First-principles data

1. intermetallic Sr2IrZn2 (C2/m): r2SCAN hyperbolic bandwidth 0.00 eV, mean imaginary dielectric constant ε₂ due to interband transitions at wavelengths of 800 to 2500 nm 25